Calculated properties

compound, space group, case, method, remark, result
monoclinic HfO2, P21/c, "S on O's site next to interstitial Cu, charge +2, spin 1/2, on the O site with 3 Hf at a mean 2.08 Å, about C1 symmetry, nucleus: S with 1 Cu at 2.25 Å and 3 Hf at 2.40 to 2.49 Å, part of the defect, 2.25 Å from the atom with the most spin", r2SCAN on HSE06 geometries, -, quadrupole coupling eQVzz/h of ³³S -18.1 MHz; net spin on the atom (in its Voronoi cell) 0.156 electrons
gas-phase abstraction SiH(N(CH3)2)3 + NH2 → Si(N(CH3)2)3 + NH3, -, -, PW6B95-D3(BJ)//ωB97X-D3(BJ), the same calculation in ωB97M-V missed its lab check on activation energies, "activation enthalpy at 298 K (from separated reactants, doublet path) 2.2 kJ/mol"
short-circuited Mo(110)/wurtzite Al0.67Sc0.33N(0001)/Mo(110) capacitor, -, "8 cation planes thick, ordered alloy with zigzag chains of the rarer cation, bcc Mo strained to fit the film, abrupt single-domain model, with 1/3 H added for each outermost cation at its top interface, at the bottom electrode", r2SCAN+rVV10, this method missed its lab check; includes any change in the interface's bonding, change in the electron barrier on polarization switching (pointing away from the electrode minus toward it) -0.32 eV; effective screening length -0.013 Å
wurtzite AlN, P63mc, "oxygen interstitial, net spin 1 μB at charge -1 and 0 μB at charge -2, in a metastable form at charge -2", DD-r2SCAN, one charge is never the lowest (negative U); one vibration describes it poorly; such values missed their lab check, "Huang Rhys factor (charge -1, from the geometry of charge -2) 36; effective phonon energy (charge -1, along the -1/-2 configuration coordinate) 43 meV; Huang Rhys factor (charge -2, from the geometry of charge -1) 38; effective phonon energy (charge -2, along the -1/-2 configuration coordinate) 47 meV; emission width at 0 K (electron capture at charge -1) 0.64 eV; emission width at 0 K (hole capture at charge -2) 0.49 eV"